Crystal & Case & Theory & Remark & Result \\
\hline
unsupported (001) nanosheet comprising 4 cationic layers of orthorhombic Pca21-HfO2 & [001] polar axis, adsorbate-free, equilibrium in-plane lattice, areas and face polarity taken before relaxation & LDA on r2SCAN+rVV10 geometries & not checked against measurements; the film left that phase as it relaxed, and what it became depends on the search & slab energy in excess of the bulk crystal divided by the total area of both surfaces 1.418 J m-2; relative energy ΔE referenced to monoclinic P21/c bulk 628.5 meV per cation; vacuum level difference between the polar faces (positive minus negative) 0.00 eV \\
unsupported (111) nanosheet of 5 cation layers taken from the cubic P-43m polymorph of ZrO2 & exchange of one O for 2 F on both faces, 2 per face per 45 Å² cell & LDA on r2SCAN+rVV10 geometries & not checked against measurements; the film left that phase as it relaxed, and what it became depends on the search & surface excess energy per unit area, averaged over the top and bottom surfaces and referenced to the crystal and free HF and H2O at 0 K -0.201 J m-2; E_rel w.r.t. bulk monoclinic P21/c, HF(g) and H2O(g) at 0 K 8.6 meV per cation; unsigned vacuum potential jump ΔV_vac between opposite faces 0.00 eV \\
unsupported (101) nanosheet comprising 16 cationic layers of orthorhombic Pca21-Hf0.5Zr0.5O2 & c-axis polarization, alternating hafnium and zirconium planes, uncovered surfaces & LDA on r2SCAN+rVV10 geometries & not checked against measurements; unsure, as the film's gap is nearly or fully closed in r2SCAN+rVV10; includes the effect of the field from its faces' net charge; it may have no barrier to the lower form; only metastable & slab energy in excess of the bulk crystal divided by the total area of both surfaces 2.307 J m-2; relative energy ΔE referenced to monoclinic P21/c bulk 374.5 meV per cation \\